When Co6 Ni1 Pt1 [P6̄m2, hexagonal] is calculated with DFT-r2SCAN, the maximum on-site magnetic moment is 2.00 μB, the magnetisation μ0M is 1.54 T, the Fermi-level spin polarization magnitude is 40 % and the energy of the lowest non-ferromagnetic order relative to the ferromagnetic state is 111 meV per magnetic atom. We ran DFT-r2SCAN on the Nb1 Sn1(110) surface [P2₁3, cubic] and found that its work function is 4.24 eV. When chalcopyrite cadmium silicon diarsenide is calculated with GW (G0W0@HSE06), the calculated band gap is 1.66 eV. Experimentally, it has a band gap of 1.6 eV (chalcopyrite, 298 K). When Fe21Ga7O40 [P-1] is calculated with r2SCAN+U, the elastic shear modulus is 68 GPa and the Young modulus is 179 GPa. We ran DFT-r2SCAN on the Co2 Ti3 W5(103) surface [P4/mmm, tetragonal] and found that its work function is 3.97 eV. When Ag1 Ba1 O3 Zn1 [Cm, monoclinic] is calculated with DFT-r2SCAN, the average volume per atom is 16.8 Å^3/atom. When Cu2 Hf1 O4 [P1̄, triclinic] is calculated with DFT-r2SCAN, the magnetic moment per atom is 0.00 Bohr magnetons per atom. When Lu2Cd(NO3)8 [I-4] (start: r²SCAN) is calculated with G0W0@r2SCAN, the G0W0-corrected r2SCAN minimum direct band gap is 7.78 eV and the energy of the minimum direct gap above Eg in r²SCAN-based G₀W₀ is 0.00 eV.